Calculations on N (P63/mmc) (+4.5% uniaxial strain along [11-20], other dimensions held) with rev-vdW-DF2 yield a softest optical mode frequency at q = 0 (negative if unstable) of -53.20 1/cm.
Calculations on MnGaGe (P4/nmm, No. 129) with r2SCAN yield a softest optical mode frequency at q = 0 (negative if unstable) of 92.42 1/cm.